trigonal Al2PAs (P3m1, trigonal) by DFT-PBEsol => static dielectric constant ε0 11.0